Simulation summary

YBiO4 (yttrium bismuth oxide) (space group I41/amd), -2.4% biaxial (001) strain at constant perpendicular cell length
functional: PBEsol
direction-averaged hole mass m_h (harmonic mean): 0.651 m0
strain energy per atom: 15.09 meV per atom
average in-plane stress (tensile positive): -6.526 GPa